monoclinic ZrSnF₆ (zirconium tin fluoride) (space group #13), holes in the valence band
functional: HSE06+SOC
maximum PF/τ at room temperature with a Seebeck coefficient of at least 100 μV/K in magnitude: 6.3 ×10¹⁰ W/(m K² s)